- TaScLa2O7 in Imma, tin-for-scandium substitution (Sn_{Sc}), 1 in 4: HSE06 hybrid DFT (remark: doubtful: it includes the strain energy of another functional's geometry) substitution energy 7.30 eV